First-principles data

r²SCAN predicts that Zr4N3S [P63/mmc, No. 194] has an imaginary part of the interband dielectric function at 0.5 eV of 58, an imaginary part of the interband dielectric function at 0.75 eV of 31, an imaginary part of the interband dielectric function at 1 eV of 33, an imaginary part of the interband dielectric function at 1.25 eV of 53, an imaginary part of the interband dielectric function at 1.5 eV of 33 and an imaginary part of the interband dielectric function at 2 eV of 25. r2SCAN+rVV10 predicts that BaAu2InS4 [I222, No. 23] has an imaginary part of the interband dielectric function at 0.5 eV of 6.1, an imaginary part of the interband dielectric function at 0.75 eV of 8.6, an imaginary part of the interband dielectric function at 1 eV of 6.8, an imaginary part of the interband dielectric function at 1.25 eV of 3.2, an imaginary part of the interband dielectric function at 1.5 eV of 2.6 and an imaginary part of the interband dielectric function at 2 eV of 1.8. r²SCAN predicts that BaSr3Pd8 [R3m] has an imaginary part of the interband dielectric function at 3 eV of 10 and an imaginary part of the interband dielectric function at 5 eV of 6.1. r²SCAN gives Sc4Pd2Ga5 [P2/m, No. 10] an imaginary part of the interband dielectric function at 3 eV of 13 and an imaginary part of the interband dielectric function at 5 eV of 9.2. r²SCAN gives fcc NiH an imaginary part of the interband dielectric function at 3 eV of 6.7 and an imaginary part of the interband dielectric function at 5 eV of 5.0. r2SCAN+rVV10 gives Pd2Te3 [R-3m, No. 166] an imaginary part of the interband dielectric function at 3 eV of 5.3 and an imaginary part of the interband dielectric function at 5 eV of 4.2. r²SCAN predicts that NbRhPd2 [I4/mmm, No. 139] has an imaginary part of the interband dielectric function at 0.5 eV of 57, an imaginary part of the interband dielectric function at 0.75 eV of 37, an imaginary part of the interband dielectric function at 1 eV of 34, an imaginary part of the interband dielectric function at 1.25 eV of 37, an imaginary part of the interband dielectric function at 1.5 eV of 30 and an imaginary part of the interband dielectric function at 2 eV of 48. r²SCAN predicts that HfRhCu4 [F-43m, No. 216] has an imaginary part of the interband dielectric function at 0.5 eV of 69, an imaginary part of the interband dielectric function at 0.75 eV of 51, an imaginary part of the interband dielectric function at 1 eV of 37, an imaginary part of the interband dielectric function at 1.25 eV of 35, an imaginary part of the interband dielectric function at 1.5 eV of 22 and an imaginary part of the interband dielectric function at 2 eV of 21. r2SCAN+rVV10 gives Ca2YHfSb4 [P2/m] an imaginary part of the interband dielectric function at 0.5 eV of 16, an imaginary part of the interband dielectric function at 0.75 eV of 16, an imaginary part of the interband dielectric function at 1 eV of 14, an imaginary part of the interband dielectric function at 1.25 eV of 16, an imaginary part of the interband dielectric function at 1.5 eV of 13 and an imaginary part of the interband dielectric function at 2 eV of 10. r²SCAN gives Y4NiAl [F-43m] an imaginary part of the interband dielectric function at 3 eV of 12 and an imaginary part of the interband dielectric function at 5 eV of 6.6. r²SCAN predicts that La6Ru2Ga [C2/m, No. 12] has an imaginary part of the interband dielectric function at 0.5 eV of 93, an imaginary part of the interband dielectric function at 0.75 eV of 49, an imaginary part of the interband dielectric function at 1 eV of 35, an imaginary part of the interband dielectric function at 1.25 eV of 27, an imaginary part of the interband dielectric function at 1.5 eV of 26 and an imaginary part of the interband dielectric function at 2 eV of 25. r²SCAN gives GdPuMn2As2O2 [P4mm, No. 99] an imaginary part of the interband dielectric function at 0.5 eV of 3.9, an imaginary part of the interband dielectric function at 0.75 eV of 3.0, an imaginary part of the interband dielectric function at 1 eV of 3.9, an imaginary part of the interband dielectric function at 1.25 eV of 3.8, an imaginary part of the interband dielectric function at 1.5 eV of 4.0 and an imaginary part of the interband dielectric function at 2 eV of 6.6. r²SCAN predicts that Ag5Al [P2/m] has an imaginary part of the interband dielectric function at 0.5 eV of 56, an imaginary part of the interband dielectric function at 0.75 eV of 50, an imaginary part of the interband dielectric function at 1 eV of 34, an imaginary part of the interband dielectric function at 1.25 eV of 22, an imaginary part of the interband dielectric function at 1.5 eV of 16 and an imaginary part of the interband dielectric function at 2 eV of 7.0. r²SCAN gives Mg5Al [P1, No. 1] an imaginary part of the interband dielectric function at 3 eV of 3.1 and an imaginary part of the interband dielectric function at 5 eV of 0.60. r²SCAN gives K2Tl(CO3)2 [C2/m] an imaginary part of the interband dielectric function at 3 eV of 1.3 and an imaginary part of the interband dielectric function at 5 eV of 0.22. r²SCAN gives TaNb [Fd-3m, No. 227] an imaginary part of the interband dielectric function at 3 eV of 19 and an imaginary part of the interband dielectric function at 5 eV of 21.